Simulation summary

| compound | symmetry | system | method | remark | result |
|---|---|---|---|---|---|
| K2AgVS4 | Fddd | - | r²SCAN | - | E_f -1.1 eV atom⁻¹ |
| Ag2FeF5 | I4_1/amd | - | r²SCAN | - | calculated E_CBM − E_VBM over the mesh k-points only (may exceed the true Eg, taken as 0 if below 0.1 eV) 1.24 eV |
| CrVTe4 | Imma | at 2 GPa | AM05 | - | net spin moment 0.6 μB/atom |
| Au3InSn4 | P-3m1 | biaxially strained by -2.25% in the (11-20) plane | PBEsol | - | V/N 24 A^3/atom |
| ZnSiO3 | C2/m | -2.4% (010) biaxial strain, out-of-plane dimension fixed | PBE | doubtful | strain energy Es 16.54 meV per atom |
| InSbSeTe2 | - | sheet, +6% biaxial strain in its plane | PET-MAD-S 1.6+D3(BJ) (machine-learned potential) | - | strain energy Es 54.75 meV per atom; mean in-plane 2D stress (positive = tensile) 4.238 N/m |
| W2S3Te | Pmc2_1 | - | HSE06@PBE | - | calculated energy gap 1.2 eV |
| Mn2PBr | Cm | under uniaxial strain of -1% in the [100] direction | PBE | - | cell length a 6.726 Å; lattice parameter b 3.640 Å; cell length c 6.497 Å; mass density 4.624 g/cc; mean nearest-neighbour distance 2.392 Å; d_min(P–first shell) 2.321 Å |
| smithsonite (ZnCO3) | R-3c | - | r²SCAN | - | electron effective mass 0.69 mₑ |
| Al3BiAs2O12 | C2 | - | PBEsol | - | calculated lowest direct band-gap energy E_dir 1.818 eV |
| Ru3Si | Fm-3m | - | PBE | - | V/N 14 A^3/atom |
| ZnGeN2 | R3m | - | PBEsol | - | cell length a 3.186 Å; cell length c 15.76 Å; mass density 5.968 g/cc; mean nearest-neighbour distance 1.880 Å; d_min(Zn–first shell) 1.955 Å; longest Zn bond length in the first coordination shell 2.078 Å |